Calculated properties

crystal & space group & system & functional & remark & result & experimental value \\
\hline
CaZr2O4 & Cmcm & (001) surface & r2SCAN & - & E$_{vac}$ − E$_{F}$ 3.09 eV & - \\
lithium strontium orthosilicate & P3$_{1}$21 & - & PBEsol, at the ground state's structure & - & estimated E$_{C}$ − E_5d(Ce³⁺) 1.00 eV & - \\
TaIrGe & F$\bar{4}$3m & - & BEEF-vdW & - & enthalpy of formation -0.53 eV per atom & - \\
WC-type vanadium nitride & - & - & r2SCAN & - & ρ$_{calc}$ 6.36 g/cc; energy above the convex hull of competing phases -188 meV/atom; cohesion energy 6.09 eV per atom; density of states at the Fermi energy 0.10 per eV per atom & VN (NaCl type, Fm-3m): cohesive energy 6.395 eV per atom; VN (cubic, Fm-3m): density 6.11 g/cm³ \\
CsTiTa$_{2}$S$_{6}$ & P$\bar{6}$2m & - & r2SCAN & - & mean atomic volume 26.3 Å³/atom & - \\
NiScAlO$_{4}$ (110) surface & P4$_{1}$22 & - & r²SCAN+U & - & ionization potential 5.24 eV & - \\
Zr$_{5}$Ge$_{4}$ & P4$_{1}$2$_{1}$2 & - & r2SCAN & - & ρ$_{calc}$ 7.13 g/cc; energy above the convex hull of competing phases -36 meV/atom; cohesion energy 5.81 eV per atom; density of states at the Fermi energy 0.57 per eV per atom & - \\
La$_{2}$SnO (100) surface & P2$_{1}$/c & - & r2SCAN & - & specific surface energy 0.58 J m-2 & - \\
lithium permanganate (001) surface & C2/m & - & r²SCAN+rVV10 & - & depth of the valence band maximum below the vacuum level in semilocal DFT 8.77 eV; electron affinity at the semilocal level 7.06 eV & - \\
Cu$_{3}$SnTa$_{3}$O$_{11}$ & R$\bar{3}$c & - & r²SCAN+U & - & computed bandgap energy 2.39 eV & - \\
FeRhSi$_{2}$ & P2$_{1}$ & - & r2SCAN & - & enthalpy of formation -0.53 eV per atom & - \\
LiThCu4 & P63mc & - & r2SCAN & - & incompressibility 103 GPa & - \\
Na3Sb2Te2O12F & Cm & - & HSE06 & - & computed bandgap energy 2.46 eV & - \\
Li$_{2}$In$_{4}$GaAlSb$_{4}$Te$_{4}$ (001) surface & P$\bar{4}$2m & - & r²SCAN+rVV10 & may be polar & specific surface energy 0.66 J m-2 & - \\
Nb$_{3}$VO$_{10}$ & Imm2 & - & r2SCAN & - & shear modulus of elasticity 32 GPa; Young's modulus E 87 GPa & - \\
TaNb2N3 & R32 & - & r2SCAN & - & enthalpy of formation -1.34 eV per atom & - \\